[GGA-PBE] rock-salt TiN (space group Fm-3m), (001) surface, 18.9 Å film: workfunction = 2.67 eV [measured: TiN (Fm-3m): work function 3.74 eV (approximate value)]
[r2SCAN+D4] Ca2SrF6 (space group I4/mmm): theoretical largest gap near EF = 7.746 eV, theoretical E_LUMO − E_HOMO = 7.746 eV
[HSE06@PBE] rock salt RbCl, (001) surface plane, d_slab = 9.8 Å: theoretical minimum direct band gap = 6.050 eV [measured: bulk RbCl (NaCl type, Fm-3m): band gap 8.2 eV]
[PBE+D3] wurtzite InSb (space group P6_3mc), (11-20) surface plane, d_slab = 11.7 Å: EA = 3.89 eV [measured: InSb (cubic, F-43m): electron affinity 4.59 eV]
[MACE-MPA-0 (machine-learned potential)] FeCoPd2 (space group Pmmm): volume = 13.8 Å³/atom
[GGA-PBEsol] rutile GeO2 (space group P4_2/mnm), (001) surface plane, d_slab = 5.8 Å: surface energy = 1.34 J/m2
[GGA-PBE] Au5Sn (space group R32), neutral Sn vacancy, 24-atom cell: mean outward NN displacement Δr around the defect = -0.085 Å, maximum host-atom displacement Δr_max = 0.095 Å
[GGA-PBE] Ta2N (space group P-3m1), (10-10) surface plane, d_slab = 8.1 Å: mean nearest-neighbor separation = 2.120 Å, film thickness t from the outermost nuclear positions = 6.675 Å, separation of the closest pair of atoms = 2.063 Å